Computed values

* ReAlSn (I4mm, tetragonal): PET-OMat-S (machine-learned potential) energy of formation 0.00 eV/atom
* La6SnSiC2 (Fm-3m, cubic): PET-MAD-S 1.6 (machine-learned potential) energy of formation -0.49 eV/atom
* B2 TiRh (Pm-3m, cubic): RPA@PBEsol (remark: doubtful: it includes the strain energy of another functional's geometry) energy of formation -0.73 eV/atom; vs experimental value: TiRh (phase not stated): formation enthalpy = -143 kJ/mol (calorimetry at 1400 K, high-temperature mixing calorimetry)
* HfSe (P63/mmc, hexagonal): OFR2 (remark: doubtful) density of states within about 0.2 eV of the Fermi level 0.328 states/eV per atom, mean Fermi velocity 4.381 10⁵ m/s
* CsIF2 (P63/mmc): r²SCAN volume 33.0 Å³/atom
* Pb2HgZn3O6 (P3m1): MACE-MPA-0 (machine-learned potential) energy of formation -1.11 eV/atom
* MgCdZnSe3 (P3m1, trigonal): GGA-PBEsol (remark: doubtful) static permittivity 9.7
* In2GaAl2Sb5 (R3m): r²SCAN density 5.060 g/cm³, mean distance to the nearest neighbour 2.698 Å, lattice constant a 4.468 Å, lattice constant c 54.78 Å, mean distance from the Sb site to its 4 nearest neighbours 2.738 Å
* Sn3Se2I2 (C2/m, monoclinic): r2SCAN+rVV10 hole mass (harmonic mean over directions) 0.249 m_e
* CsRbLi2Se2 (P4mm, tetragonal): r²SCAN volume 28.0 Å³/atom
* Nb6CN5 (R32, rhombohedral): r²SCAN resistivity from phonons at 300 K (in the basal plane) 20.12 μΩ cm, resistivity from phonons at 300 K (along c) 32.66 μΩ cm, electron-phonon coupling constant λ 0.217, electrons' mean free path at 300 K 8.315 nm
* B2NP (P-4m2, tetragonal), pressure: 6 GPa: GGA-PBEsol volume 8.4 Å³/atom